Computed values

Within r2SCAN, orthorhombic SrSn5 [Immm] is found to have a magnetic moment per atom of 0.00 μ_B/atom.

Within r2SCAN, La2Si2O7 [C2/m] (remark: the crystal is unstable) is found to have an energy released on reaction with ice of 0.07 eV per molecule.